Simulation summary

A (11-20) slab of Al2 Ga1 P3 (P3m1) (5.8 Å thick film) was studied in HSE06@PBE, where its conduction band minimum below the vacuum level equals 4.91 eV.